- AlN (aluminium nitride), H at an interstitial site paired with a Mg substitutional on Al, charge 0, atom: Mg with 4 N at 2.01 to 2.13 Å, part of the defect: r²SCAN ΔSCF (remark: such values missed their lab check, which had only other elements; the frozen core may make Mg's shifts 10 to 20% too large) Mg 2p core-level binding energy shift relative to substitutional Mg on the Al site in charge state -1 1.30 eV, initial-state contribution to the Mg 2p core-level shift relative to substitutional Mg on the Al site in charge state -1 1.21 eV, final-state contribution to the Mg 2p core-level shift relative to Mg on the Al site in charge state -1 0.09 eV
- isolated neutral Fe–Ni diatomic system, putative electronic ground state: scalar-relativistic r²SCAN energy of the second-lowest electron configuration found relative to the lowest at r = 0.8 Å 0.47 eV, energy of the second-lowest electron configuration found relative to the lowest at r = 0.9 Å 0.23 eV, energy of the second-lowest electron configuration found relative to the lowest at r = 1 Å 0.17 eV, energy of the second-lowest electron configuration found relative to the lowest at r = 1.1 Å 0.17 eV, energy of the second-lowest electron configuration found relative to the lowest at r = 1.2 Å 0.18 eV, energy of the second-lowest electron configuration found relative to the lowest at r = 1.3 Å 0.39 eV
- the reaction SiH2Cl2* → SiH2Cl* + Cl* on Si-terminated C54-TiSi2(111) precovered with 8.8 Br per nm², 1.36 nm² cell: harmonic transition-state theory on rev-vdW-DF2 (remark: this method missed its lab check on clean surfaces' barriers; the surface itself rearranges; an adsorbed state may be short-lived; the layer has a lower arrangement that the search missed; counts from the reactant's rearranged layer; the top may be too high, as its layer is in a higher form than the reactant's; the search may have missed a lower arrangement of the layer; may include a further rebuilding of the surface; the layer is metastable; only an estimate, as no saddle converged) base-10 logarithm of the per-site reverse rate constant in s⁻¹ at 300 °C and unit coverages -6.4
- a parallel bilayer of Bi2Se3 on InSe midway between AbbA BcAbC and AbbA CaBcA stacking, sites lettered from the bottom, anions in capitals, strained to a common lattice: optB86b-vdW (remark: not checked against measurements; sensitive to the choice of valence shells) energy relative to AbbA BcAbC stacking 20.88 meV per unit cell, van der Waals gap (distance between facing atomic planes) 3.037 angstrom
- low-density amorphous structure of InGaZnO4 at 5.53 grams per cubic centimetre, O atom (bonded to 3 In and 1 Ga; 3.01 Å from the defect) at interstitial H (charge +1; as a hydroxyl; nearest metals Ga at 2.3 Å, In at 2.8 Å, In at 2.9 Å, In at 3.2 Å and In at 3.3 Å): r2SCAN (remark: not checked against measurements; a learned potential made the glass; without the cell's charged background, about 0.2 eV higher per unit of positive charge; with the core hole its sign may differ) initial-state chemical shift of the O 1s binding energy from its mean in the defect-free film 0.24 eV, O 1s binding energy shift in the initial-state approximation, relative to the same atom without the defect 0.24 eV
- thermal ALD of Al3Ti on Al-terminated Al3Ti(110) from Ti(N(CH3)2)2Cl2, then Al(CH3)3, then H2, doses: 10 Pa for 2 s then 100 Pa for 10 s then 100 Pa for 10 s, with 5 s purges: a mean-field microkinetic model on optB88-vdW//rev-vdW-DF2 (worse than guessing on published processes) (remark: this model missed its lab check; growth from the precursor alone may be false; the model has no sink for the precursor's carbon, so any that stays limits growth; saturation is unsure, as dense layers rebuild the surface; no growth of Al3Ti, with solid AlN favoured; that may be false, as this functional puts deposition too far uphill) net GPC (Al, 300 °C) 0.00 atoms/nm², net GPC (Ti, 300 °C) 0.00 atoms/nm²
- CH2CH2OH adsorbed on Ru(0001) in the presence of 1.3 preadsorbed ethylbenzene molecules per nm², 1.59 nm² cell, PhEt: ethylbenzene: RPBE//rev-vdW-DF2 (remark: the same calculation in rev-vdW-DF2 missed its lab check on clean surfaces) formation energy w.r.t. CH4(g) + H2O(g) + H2(g) 2.82 eV
- non-crystalline Al2O3 layer over a non-crystalline SiO2 underlayer, O atom (bonded to 1 Si at 1.72 Å and 2 Al at 1.83 to 1.85 Å; 4.2 Å from the defect's centre; 1.3 Å into the amorphous Al2O3 from the interface) at an O vacancy with added F (charge -1; 1.1 Å into the amorphous Al2O3 from the interface) in a stack: HSE06 ΔSCF (remark: atoms' shifts narrowly missed their lab check; one small model of the interface; atoms move off their sites) O 1s core-level shift with respect to the mean binding energy in the interior of a-Al2O3 without the defect -0.50 eV
- the gas-phase dissociative electron attachment e⁻ + SnCl4(OMe2) → SnCl4⁻ + Me2O: r²SCAN-D4//ωB97X-D3(BJ) (remark: not checked against measurements) thermochemical threshold at 0 K -2.21 eV
- quartz (silicon(IV) oxide) (space group P3221), vacancy on the O sublattice paired with a B substitutional on Si, most stable configuration of each charge state: r2SCAN (remark: not checked against measurements) relaxation volume in charge state 0 -8.0 Å3
- the reaction Al(CH3)Cl2* → AlCl2* + CH3* on Cu(111): optB88-vdW//rev-vdW-DF2 (remark: the same calculation in rev-vdW-DF2 missed its lab check) forward activation barrier from the adsorbed reactant 0.78 eV, apparent activation energy relative to the gas-phase reactant -0.47 eV
- amorphous mixed oxide of indium, gallium and zinc in the atomic proportions 1:3:2, Ga atom (neighbours O at 1.82, 1.84 and 1.89 Å; nearest metal Ga at 2.88 Å; 1.65 Å from the defect) with the most spin in its sphere at an O vacancy (charge +1; the missing O was bonded to 1 In and 3 Ga; nearest metals Ga at 1.6 Å, Ga at 1.8 Å, Ga at 2.3 Å, In at 2.4 Å and Ga at 3.2 Å): r2SCAN (remark: a learned potential made the glass; this form is never the stable one in HSE06) integrated s spin density within the atom's PAW sphere 0.036 electrons, p spin population ρp inside the atom's PAW sphere 0.064 electrons, on-site d spin population (PAW sphere) 0.019 electrons